Computed values

cadmium selenide (CdSe) (space group No. 194), started as NiAs type
functional: rSCAN
calculated smallest valence-to-conduction band gap at the same k-point: 0.582 eV
expt.: CdSe (hexagonal, P63mc): band gap 1.74 eV

Zr2MnIr2CoAl2 (space group No. 115)
functional: PBEsol+SOC
DOS near E_F (about ±0.2 eV): 0.504 states/eV per atom
maximum local spin moment: 0.002 μ_B

C15b MgLaNi4, +1.5% biaxial strain in the (001) plane
functional: r²SCAN
DOS near E_F (about ±0.2 eV): 0.907 states/eV per atom
energy relative to the unstrained structure: 2.859 meV per atom
half-trace of the in-plane stress tensor (compression negative): 2.201 GPa

intermetallic FeMn2Ni (space group No. 10)
functional: AM05
remark: doubtful
net magnetic moment μ: 0.28 μB/atom

C5H16N2O10P2 (space group P-1), at 2 GPa
functional: r2SCAN+D3(BJ)
remark: doubtful: the cell isn't fully relaxed
calculated energy gap: 4.76 eV

intermetallic CoNi2Cu5 (space group No. 12)
functional: MACE-MPA-0 (machine-learned potential)
polycrystalline shear modulus in the Voigt-Reuss-Hill approximation: 62.65 GPa
Hill-averaged Young's modulus: 164.8 GPa
Poisson's ratio (Hill): 0.315
polycrystalline longitudinal sound velocity: 5.125 km s⁻¹
speed of sound (shear waves, polycrystal): 2.661 km s⁻¹
θ_D from elastic constants: 391.8 K

intermetallic YAl (space group No. 63)
functional: SevenNet-0 (machine-learned potential)
bulk elastic modulus: 59 GPa

intermetallic MnTl12 (space group No. 204)
functional: OFR2
DOS near E_F (about ±0.4 eV): 0.558 states/eV per atom
spin polarization near the Fermi level: -12.08 %
maximum local spin moment: 4.206 μ_B

BaGa2GeO6 (space group No. 148), R-3 order with 33% unlike pairs
functional: GGA-PBEsol
volume per atom: 14.3 Å3/atom

gallium palladium manganese nitride (GaPdMn2N) (space group No. 123)
functional: HSE
remark: not the ground state; doubtful: it includes the strain energy of another functional's geometry
ΔE_f: -0.12 eV per atom

Ba3CaRh2O8 (space group P-3m1)
functional: r²SCAN
ΔE_f: -1.99 eV per atom

ZnSiPBi (space group No. 9)
functional: r²SCAN
remark: without LO-TO splitting
highest-frequency Γ mode without LO–TO splitting: 446 cm^-1